Computed values

a Ge dangling bond (backed by two Si and one Ge) near the interface of SiO2 on relaxed Si0.5Ge0.5(001), 0.9 Å into the Si0.5Ge0.5 from interface 1, total charge 0, reaction: Ge• + HF → Ge-F + H / DFT-r2SCAN (remark: one path at one site in one model; the released atom ends up bonded, not free; the products have a lower arrangement; not checked against measurements) / reverse barrier 0.95 eV / reaction energy (final less initial state) 0.27 eV
GaN(10-10), with one OH on each top Ga and one H on each top N, etch step *Ga + *OH + HF(g) + HF(g) → *Ga-F + HF(g) + H2O(g) (HF turning OH into H2O, with a second HF as the proton's relay), 0.99 nm² cell / RPBE//r²SCAN+rVV10 (remark: not checked against measurements; a higher saddle may lie on the way; the saddle covers only a later part of the step; the saddle covers only part of the step) / reverse barrier (from the adsorbed products) 0.05 eV
an O vacancy near the interface of amorphous Al2O3 on β-Ga2O3(-201), 1.4 Å into the amorphous Al2O3 from interface 1, total charge +1, reaction: H in the O vacancy → the vacancy + H on a nearby anion / DFT-r2SCAN (remark: one path at one site in one model; the products have a lower arrangement; not checked against measurements) / reverse barrier 0.82 eV / reaction energy (final less initial state) 2.08 eV
F/Si(100)-(2×1) with F-Si-Si-F dimers, etch step (*Si)SiF3 + H2O(g) → *SiH + SiF3(OH)(g) (H2O breaking the last Si-Si back bond; once the site has reacted with 2 F2), 1.18 nm² cell / RPBE//r²SCAN+rVV10 (remark: r2SCAN+rVV10 missed its lab check on barriers; a higher saddle may lie on the way; may include the relief of strain in an etched pit; the saddle covers only a later part of the step; the saddle covers only part of the step) / reverse barrier (from the adsorbed products) 1.96 eV
α-cristobalite SiO2(101) with 4.9 single silanols per nm², etch step (*O)SiF3 + HBr(g) → *OH + SiBrF3(g) (HBr breaking the last Si-O back bond; once the site has reacted with 2 HF), 1.63 nm² cell / r²SCAN+rVV10 (remark: this method missed its lab check on barriers; a higher saddle may lie on the way; the saddle covers only a later part of the step; the saddle covers only part of the step) / reverse barrier (from the adsorbed products) 0.87 eV
near-interface Si dangling bond with three Si back-bonds at Al$_{2}$O$_{3}$/Si(001), 0.9 Å into the Si from interface 1, the upper (001) face of Si against Al2O3, total charge +1, reaction: Si-H + H in a bond of the channel → bare Si + H2 / DFT-r2SCAN (remark: one path at one site in one model; an end point may not be fully relaxed; more than one step, with one saddle converged; the path dips below its end; the same calculation in HSE06 missed its lab check) / reverse barrier 0.08 eV
O vacancy near the SiO$_{2}$/4H-SiC interface on the polar basal-plane faces, 0.4 Å into the amorphous SiO2 from interface 2, the C face, (000-1), of 4H-SiC against SiO2, total charge +1, reaction: among the atoms of Si-H-C, a step that breaks C-H and forms C-Si and O-H / DFT-r2SCAN (remark: one path at one site in one model; a more direct path may be much lower; more than one step, with one saddle converged; the products have a lower arrangement; not checked against measurements) / reverse barrier 0.29 eV
hydroxylated HfO$_{2}$ (monoclinic) (001), 7.6 bridging OH/nm^2, reaction O-H* + TaCl5 → O-TaCl4* + HCl (first ligand exchange), 1.06 nm² cell / ωB97M-V//r²SCAN+rVV10 (remark: r2SCAN+rVV10 missed its lab check on barriers; a lower path may exist; other bonds change too) / reverse barrier (from the adsorbed products) 0.94 eV